Formula; Space group; Case; Method; Result
Ba-Rh-Bi compound BaRhBi; C2/m, No. 12; (100) facet; BEEF-vdW, on RPBE's structures; "ΔE_ads of C* (DFT, BEEF-vdW) 2.56 eV; CH₃ adsorption energy (BEEF-vdW) 1.10 eV; ΔE_C* − ΔE_CH₃* (BEEF-vdW) 1.45 eV"
barium lanthanum vanadium oxide Ba₃LaV₃O₁₂; Cm, No. 8; -; r²SCAN+rVV10; ΔE_f -3.19 eV atom⁻¹
Hf-Mo-Tl compound Hf₂MoTl; P4/mmm, No. 123; (001) facet; r2SCAN meta-GGA; r2SCAN molecular adsorption energy of NH₃ -1.01 eV
Th-Cu compound ThCu₃; Cmcm, No. 63; -; r2SCAN meta-GGA; "rigidity modulus 33 GPa; elastic modulus (E) 91 GPa"